First-principles data

When ZrTa [R-3m] is calculated with DFT (LDA), the DOS within ~0.2 eV of EF is 1.392 states/eV per atom and the mean carrier speed at the Fermi energy is 5.084 10⁵ m/s.
We ran DFT-PBE on MnFe2CoPd2 [P2/m, #10] (at the lattice parameters of MnFe2CoNi2) and found that its DOS within ~0.2 eV of EF is 0.911 states/eV per atom, its DOS spin polarization near EF is -34.16 % and its highest spin moment of any atom is 3.144 Bohr magnetons.
We ran DFT-PBEsol on NbSiC2 [P6_3mc, #186] and found that its DOS within ~0.2 eV of EF is 0.408 states/eV per atom.
When Ti6GaBSb [P-6, #174] (+1% uniaxial strain parallel to [0001]) is calculated with DFT-PBE, the DOS within ~0.2 eV of EF is 0.690 states/eV per atom, the strain energy Es is 0.558 meV/atom and the tension-positive uniaxial stress is 1.526 GPa.
We ran DFT-PBE on a sheet of TaWS4 and found that its DOS within ~0.2 eV of EF is 0.401 states/eV per atom.
When ordered Sn0.2Ge0.4Si0.4 [R3m, #160] (under biaxial strain of -3.6% in the (0001) plane) is calculated with DFT-PBE (remark: doubtful: this method may have relaxed the cell to another structure than the given one), the DOS within ~0.2 eV of EF is 0.366 states/eV per atom, the strain energy Es is 25.75 meV/atom and the mean biaxial stress (tension positive) is -0.723 GPa.
When palladium difluoride (PdF2) [I4_1/amd, #141] is calculated with DFT-PBE, the DOS within ~0.2 eV of EF is 0.707 states/eV per atom.
When Au4NCl [I-4m2, #119] (P = 4 GPa) is calculated with DFT-r2SCAN, the DOS within ~0.2 eV of EF is 0.174 states/eV per atom.